| Formula | Case | Functional | Remark | Result |
|---|---|---|---|---|
| thermal ALD of Ni2Si on Ni-terminated δ-Ni2Si(100) (axes b < a < c) from Ni(iPr-amd)2, then SiH2Cl2 | doses: 10 Pa for 2 s then 100 Pa for 10 s, with 5 s purges, iPr-amd: N,N'-diisopropylacetamidinate | a mean-field microkinetic model on rev-vdW-DF2 (worse than guessing on published processes) | this model missed its lab check; growth from the precursor alone may be false; the model has no sink for the precursor's carbon, so any that stays limits growth; some by-products' volatility is assumed; by-products leave only because the model's crowding weakens their binding; self-limited growth, off the film's composition, with solid C favoured; the amount may depend on the film's assumed reach | net Ni growth per cycle (200 °C) 25 atoms/nm²; net Si growth per cycle (200 °C) 49 atoms/nm² |
| thermal ALD process for NiSi with Ni(CO)4 as the first precursor and SiH3CH3 as the second reactant on Ni- and Si-co-terminated NiSi(111) | doses: 10 Pa for 2 s then 100 Pa for 10 s, with 5 s purges | a mean-field microkinetic model on r²SCAN+rVV10//rev-vdW-DF2 (worse than guessing on published processes) | this model missed its lab check; growth from the precursor alone may be false; the model has no sink for the precursor's carbon, so any that stays limits growth; saturation is unsure, as dense layers rebuild the surface; no growth of NiSi, with solid C favoured; that may be false, as this functional puts deposition too far uphill | net Ni growth per cycle (100 °C) 0.00 atoms/nm²; net Si growth per cycle (100 °C) 0.00 atoms/nm²; net Ni growth per cycle (400 °C) 0.00 atoms/nm²; net Si growth per cycle (400 °C) 0.00 atoms/nm² |
| NiSi2 thermal ALD with alternating Ni(CH2CHCH2)2 and Si3H8 pulses, Ni(CH2CHCH2)2 first, on Si-terminated NiSi2(111) | doses: 10 Pa for 2 s then 100 Pa for 10 s, with 5 s purges | a mean-field microkinetic model on r²SCAN+rVV10//rev-vdW-DF2 (worse than guessing on published processes) | this model missed its lab check; growth from the precursor alone may be false; the model has no sink for the precursor's carbon, so any that stays limits growth; saturation is unsure, as dense layers rebuild the surface; unlimited, CVD-like growth from an endless supply of gas, with solid C favoured; the amount may depend on the film's assumed reach | net Ni growth per cycle (300 °C) 80 atoms/nm²; net Si growth per cycle (300 °C) 160 atoms/nm²; net Ni growth per cycle (400 °C) 310 atoms/nm²; net Si growth per cycle (400 °C) 620 atoms/nm² |